Q: What does HSE06 give for the (Zr(Hf)–N(i)) defect complex in monoclinic HfO2 (P2_1/c) (charge +2, spin 1/2, about C1 symmetry, nucleus: Hf with 7 O at 2.02 to 2.24 Å and 1 N at 2.59 Å, 2.59 Å from the atom with the most spin) (remark: the isotropic part lacks core polarization)?
A: The principal ¹⁷⁷Hf hyperfine value (smallest in size) is 10.1 MHz, the principal ¹⁷⁷Hf hyperfine value (middle in size) is 10.8 MHz and the principal ¹⁷⁷Hf hyperfine value (largest in size) is 13.0 MHz.